With DFT-r2SCAN, we obtain for LaSnBi [Cmcm] a bulk modulus of 54 GPa.